{"compound": "a Si dangling bond (backed by three N) with added S near the interface of SiO2 on Si3N4", "system": "2.0 Å into the amorphous Si3N4 from interface 1", "method": "TASK", "remark": "one site in one model; the glass itself may hold the carrier; a lower structure may be missing; the same calculation in HSE06 missed its lab check", "(0/-1) charge transition level above the a-Si3N4 VBM [eV]": 0.90}